Compound; Symmetry; System; Method; Remark; Result
2H-WSe2:As (P63/mmc, [As] = 6.7×10²⁰ cm⁻³, 2.08% of Se sites); -; neutral dopants periodically arranged in the layered bulk, cell fixed to the undoped r2SCAN+rVV10 one, spin-orbit interaction omitted; LAK on r2SCAN+rVV10 geometries; the same calculation in HSE06 missed its lab check; calculated change in the gap between the host-like VBM and CBM on doping -0.056 eV
aqueous complex formation ([Fe(H2O)6]^2+ + C3H3N2^- = [Fe(C3H4N2)(OH)(H2O)4]^+ + H2O); -; ligand, in any protonation state: pyrazole; ωB97M-V/C-PCM//B3LYP-D4 with no outer waters; the same calculation in ωB97M-V/SMD missed its lab check; lg K for complex formation at 25 °C 16.7
low-density a-InGaZnO4 (ρ = 4.75 g/cm³); -; "Zn atom (bonded to 4 O; 3.44 Å from the defect) at an O vacancy holding one H (charge +1; as H on metal; the missing O was bonded to 2 In and 1 Ga; nearest metals Ga at 1.9 Å, In at 2.4 Å, In at 2.9 Å, Zn at 3.3 Å and Zn at 4.0 Å)"; r2SCAN; "not checked against measurements; a learned potential made the glass; without the cell's charged background, about 0.2 eV higher per unit of positive charge; with the core hole its sign may differ"; "ΔEB(Zn 1s, initial state) with respect to the pristine-film Zn average -0.15 eV; initial-state chemical shift of the Zn 1s XPS binding energy from the same atom's defect-free value 0.58 eV"
thermal ALD of RuAl on Al-terminated RuAl(100) from Ru(acac)3, then Al(N(CH3)2)3, then H2; -; doses: 10 Pa for 2 s then 100 Pa for 10 s then 100 Pa for 10 s, with 5 s purges, acac: acetylacetonate; a mean-field microkinetic model on optB88-vdW//rev-vdW-DF2 (worse than guessing on published processes); "this model missed its lab check; the model has no sink for the precursor's carbon, so any that stays limits growth; saturation is unsure, as dense layers rebuild the surface; no growth of RuAl, with solid C favoured; that may be false, as this functional puts deposition too far uphill"; "net number of Al atoms deposited per unit area per cycle at 100 °C 0.00 atoms/nm²; net number of Ru atoms deposited per unit area per cycle at 100 °C 0.00 atoms/nm²"
one Y atom on free-standing single-layer h-BN from which one hexagonal ring of six atoms is removed; -; adsorbed state, relaxed; r2SCAN+rVV10; this method missed its lab check; distance from the sheet's mid-plane 0.00 Å
gas-phase dissociation CH3CHFCH3 → iPr + F; -; parent molecule: 2-fluoropropane; CCSD(T)//ωB97X-D3(BJ); not checked against measurements; bond strength (BDE, 0 K) 4.89 eV
splitting of surface-bound HCOOH into surface-bound COOH and H on the ruthenium (0001) surface already carrying 1.3 ethylcyclopentadienyl ligands per square nanometer; -; slab cell with a surface area of 1.59 nm²; rev-vdW-DF2; "this method missed its lab check on clean surfaces' barriers; the clean surface's cell may differ in width"; transition-state energy relative to that on the clean surface, both referenced to the gas phase 0.01 eV
diamond cubic Si; -; manganese interstitial (Mn(i)), best-case growth conditions for incorporation, μ_Mn = -0.83 eV with the elemental standard state as zero; r2SCAN with HSE06 band edges; a lower state may be missing; "defect formation energy at the valence band maximum (q = +2) 1.36 eV; defect formation energy at the valence band maximum (q = +1) 1.63 eV; defect formation energy at the valence band maximum (q = 0) 2.39 eV; defect formation energy at the valence band maximum (q = -1) 3.60 eV; E_form (EF at midgap) 2.20 eV"
L12 Al3Li(111) under a thin melt-quenched TiN layer; -; layer areal density 43 atoms/nm², average of 2 samples, 111 Å² in-plane cell; r2SCAN + Boltzmann transport; "this method missed its lab check on pure metals; a learned potential made the layer; so thin a layer can crystallize, which makes the result depend on the cell"; "1 − p, with p the Fuchs specularity parameter (0 for specular reflection) 0.898; surface-scattering contribution to the resistivity–thickness product per surface, thick-film limit 13.01 μΩ cm nm"
AlRh; Pm-3m, cubic; O bound to the Rh vacancy, 4 Al and 1 Rh around the oxygen atom; RPBE on rescaled r2SCAN geometries; not checked against measurements; "Eb of interstitial O to the vacancy (no ZPE, Eb > 0 for attraction) 2.13 eV; O–vacancy binding energy (relative to interstitial O, positive for attraction, with r2SCAN ZPE correction) 2.15 eV"
atomic O adsorbed on Al/Ni-terminated NiAl(110) precovered with 8.5 CO per nm²; -; slab cell with a surface area of 0.94 nm²; r2SCAN+rVV10//rev-vdW-DF2; "the same calculation in rev-vdW-DF2 missed its lab check on clean surfaces; the surface itself rearranges"; "ΔE_form (ref. H2O(g) and H2(g)) -1.00 eV; adsorption energy relative to that on the clean surface (positive = destabilized) -0.17 eV"
Au; Fm-3m, cubic; ISF lying in the (111) plane, 3% out-of-plane tensile strain, with work against the resulting constant stress counted in the energy; r2SCAN; rough; expansion normal to the fault plane 0.03 Å
amorphous SiO2 with a surface OH density of 4.1 nm⁻²; -; "etch step (*O)SiF3 + NH3(g) → *OH + SiF3(NH2)(g) (NH3 breaking the last Si-O back bond; once the site has reacted with 2 HF), Si center with bond distances of 1.56, 1.57 and 1.57 Å to F and 1.60 Å to O before reaction, 1.60 Å bond cleaved, 1.45 nm² simulation cell"; HSE06-D3(BJ)//r2SCAN+rVV10; "one patch of a glass that a learned potential made; one site of one small amorphous model; the surface is metastable, as it has a lower form"; vacuum-aligned lowest unoccupied level of the product slab, free of gaseous products -1.39 eV
dissociation of adsorbed Mo((CH3)3CN)(N(CH3)2) into Mo(N(CH3)2)* and (CH3)3CN* on Mo(111); -; -; optB88-vdW//rev-vdW-DF2; the same calculation in rev-vdW-DF2 missed its lab check; activation energy from the adsorbed reactant 1.23 eV
InHf2C MAX phase; -; relaxed using the r2SCAN functional; LAK + Boltzmann transport with a constant relaxation time; "the same calculation in r2SCAN missed its lab check on Hall coefficients for a constant mean free path; the mean Hall coefficient's sign depends on the scattering that is assumed; so anisotropic that a polycrystal's value can lie far from the mean"; "295 K ordinary Hall coeff. (low field, B along a, − for electrons, + for holes) -5.45 ×10⁻¹⁰ m³/C; initial slope dρ_H/dB of the ordinary Hall resistivity at 295 K for B ∥ c (negative if electron-like) 1.64 ×10⁻¹⁰ m³/C; ordinary ⟨RH⟩ (295 K, B → 0, orientation average) -3.09 ×10⁻¹⁰ m³/C"
Si-terminated A15 Mo3Si(111) with a flat, clean surface; -; 1×1 surface unit cell; LAK + Boltzmann transport; the same calculation in r2SCAN missed its lab check on pure metals; "1 − p, with p the Fuchs specularity parameter (0 for specular reflection) 0.991; surface-scattering contribution to the resistivity–thickness product per surface, thick-film limit 16.38 μΩ cm nm; unrelaxed 1 − p, with p the Fuchs specularity parameter (0 for specular reflection) 0.997; slope of film resistivity versus inverse thickness per surface, thick-film limit, if surface scattering were fully diffuse 16.52 μΩ cm nm"